Computed values

otherwise H-covered Si(110), reaction Si3H8(g) → Si2H5* + SiH3* (dissociative adsorption) at two top atoms that surface each other across a trough (bare Si and bare Si), 1.25 nm² cell by r2SCAN+rVV10 => product Si-Si bond distance (shorter of the two bonds formed) 2.36 angstrom, length of the longer of the two new Si–Si bonds in the product 2.36 angstrom